Computed values

PbMg39O40 in P-1, triclinic was studied in hybrid DFT (HSE06), where its computed fundamental gap including spin–orbit effects equals 4.05 eV.